Q: What does r2SCAN give for Sr2Ca2La4In7Sn [Cm] (two solute atoms near each other)?
A: The shortest distance between the two Sn atoms is 4.109 Å.

Q: What does r2SCAN give for Mg5Pt20Zn13Sn2 [C2/m] (intermediate pair)?
A: The shortest distance between the two Sn atoms is 4.084 Å.

Task: estimate the r2SCAN result for Cd9SnSe8 [Cm] (two solute atoms near each other).
Answer: shortest distance between the two Sn atoms 2.844 Å

Q: What does r2SCAN give for Y6Pd3In22Sn2 [P2] (middle pair)?
A: The shortest distance between the two Sn atoms is 4.484 Å.

Q: What does r2SCAN give for Ca2Rh2In7Sn [Cm] (long dopant–dopant distance)?
A: The shortest distance between the two Sn atoms is 4.924 Å.

Task: estimate the HSE06 result for Sc7SnO12 [P1] (middle pair).
Answer: shortest distance between the two Sn atoms 3.816 Å

Task: estimate the r2SCAN result for SnPt11Al4 [Pm] (two solute atoms near each other).
Answer: shortest distance between the two Sn atoms 3.091 Å

Task: estimate the r2SCAN result for Ti17Sn [Cmme] (long dopant–dopant distance).
Answer: shortest distance between the two Sn atoms 5.390 Å

Q: What does r2SCAN give for Mg19Sn2In3 [P1] (middle pair)?
A: The shortest distance between the two Sn atoms is 4.406 Å.

Q: What does r2SCAN give for Sr9Al8SnSi18 [C2/m] (far pair)?
A: The shortest distance between the two Sn atoms is 5.236 Å.